First-principles data

compound & space group & system & method & remark & result \\
\hline
Zr11Ge5O32 & P-4 & - & GGA-PBEsol & - & enthalpy of formation -2.96 eV/atom \\
LiWSbO6 & P-421m & - & r²SCAN & - & stabilisation energy of the self-trapped hole relative to the delocalised hole 0.37 eV; self-trapped hole level depth 1.47 eV \\
BiIrMo3O12(0001) surface & R-3 & on: cation & r²SCAN & - & H2O adsorption energy at a metal or metalloid cation site -0.92 eV; NH3 adsorption energy at a metal or metalloid cation site -0.90 eV; cation-site adsorption energy of H2O relative to that of NH3 -0.02 eV \\
Mg2Hg7Se2S7 & Imm2 & - & r²SCAN & - & ε_elec from r2SCAN 8.14 \\
Lu2ZrO5 & Cmcm & - & G0W0@r2SCAN (with r2SCAN's spin-orbit coupling added) & - & smallest direct bandgap in single-shot GW (G₀W₀) with spin–orbit effects 6.30 eV; theoretical offset of the smallest direct gap above the band gap in G0W0 with SOC 0.20 eV \\
beta-Sr2SiO4(10-1) surface & - & - & r²SCAN & - & E_surf 0.90 J/m^2 \\
Zr6Ni15Si7 & R3m & no spin & r²SCAN & - & enthalpy of formation -0.76 eV/atom \\
Yb2V2O7 pyrochlore & - & - & r²SCAN & - & mean atomic volume 11.2 Å^3/atom \\
TaNb2N3 & P-6m2 & temperature: 300, doping: 20 & r²SCAN & - & Fermi surface complexity factor at 300 K for an electron concentration of 10²⁰ cm⁻³ 1.7; Fermi surface complexity factor at 300 K for a hole concentration of 10²⁰ cm⁻³ 4.4; two-signed thermopower at 300 K 0.0 uV/K \\
Cu2Al(110) surface & I4/mmm & - & r²SCAN & - & E_surf 1.28 J/m^2 \\
Li8HfO6 & R-3 & - & r²SCAN & - & bulk modulus K 106 GPa \\
Zn20Al19Sb3As20S18 & Cm & - & r2SCANh & - & mean atomic volume 21.8 Å^3/atom \\
monoclinic Y2WO6 & - & V_O⁰ & r²SCAN & - & ΔM_tot per vacancy 0.00 μB \\
Na2CaAl2SiO4(PO4)2 & Ibca & - & HSE06 & - & theoretical band gap 6.99 eV \\
Na2CoTeO6 & R3 & - & r2SCAN+U & the crystal is unstable & ΔE for O2 release -0.21 eV per molecule \\
ordered Na0.25Li1.75O & R-3m & - & r²SCAN & - & theoretical density 2.13 g/cc; E_coh per atom 3.82 eV/atom \\